Crystal	Space group	System	Method	Remark	Result
ordered InP₀.₅Sb₀.₅ (100)	C2	4.4 Å thin film	HSEsol	doubtful: the k-mesh, or the interpolation on it, may be too coarse	calculated lowest direct band-gap energy E_dir 2.171 eV
Ca₃Ir₄Sn₄	I4̄3m	-	HSEsol	-	calculated energy band gap 0.0 eV